Computed values

PBEsol gives Pb substituting for In (next to 1 As and 3 Sb) in InAlAsSb [P3m1] (1 in 8) a calculated gap between filled and empty levels of 0.000 eV. PBEsol predicts that MoRh2Zn [P4/mmm] (remark: without LO-TO splitting) has a highest zone-center phonon of 250 cm⁻¹. PBEsol predicts that Li substituting for Si in A15 Mo3Si [Pm-3n] (1 in 8) has a density of states within about 0.4 eV of the Fermi level of 0.471 states/eV per atom. r²SCAN predicts that hexagonal CaPd3Al2 [P6/mmm, No. 191] has a bulk modulus of 116 GPa. r²SCAN gives a S_N center (next to 4 Sc and 1 Y) in orthorhombic YSc2N3 [Cmcm, No. 63] (sublattice concentration 1/18) a lattice constant a of 11.49 Å, a lattice constant b of 6.667 Å, a lattice constant c of 4.706 Å, a mean distance from the doped site to its 5 nearest neighbours of 2.471 Å and a change in volume per atom of 2.589 %. r2SCAN0 predicts that a Cr_Fe center in orthorhombic lithium iron silicate (Li2FeSiO4) [Pmn2_1, No. 31] (sublattice concentration 1/4) has a calculated widest gap near the Fermi level of 4.405 eV, a calculated gap between filled and empty levels of 4.405 eV, a net spin moment of the cell of 16 μB and a largest spin moment on one atom of 3.513 μB. PBEsol gives a neutral Te-on-Ge antisite (next to 1 Se and 5 Te) in Sn2Ge4SeTe5 [Pm] (48-atom cell, from the pure elements) a formation energy of 1.06 eV. HSE06 gives an Al_Zn center (site 3 of 3) in rhombohedral ordered Hg0.25Zn0.75Te [R3m, No. 160] (16.7% Al doping) a calculated gap between filled and empty levels of 0.000 eV.